gas-phase reaction SnCl4 + CH3SH → Sn(CH3S)Cl3 + HCl by ωB97X-D3(BJ) => length of the newly formed Sn–S bond in the first product 2.33 angstrom, MBO of the newly formed Sn–S bond in product 1 1.08, charge on Sn in the first product from Hirshfeld population analysis 0.51 e, H-Cl bond length in the second product (bond formed by the reaction) 1.28 angstrom, Mayer bond order (MBO) of the newly formed H–Cl bond in the second product 0.99